First-principles data

PET-MAD-S 1.6 (machine-learned potential) gives Rb2Pd3Te4 (space group Fddd) a shear modulus (Hill average) of 7.50 GPa, a Young's modulus (Hill average) of 19.41 GPa, a Poisson's ratio (Hill average) of 0.294, a longitudinal speed of sound in a polycrystal of 2.115 km/s, a transverse speed of sound in a polycrystal of 1.143 km/s and an elastic Debye temperature of 119.4 K. WC predicts that the Al-Ag-Cu compound AlAgCu$_2$ (space group P$\bar{3}$m1) has a mean Fermi velocity of 8.150 10⁵ m/s.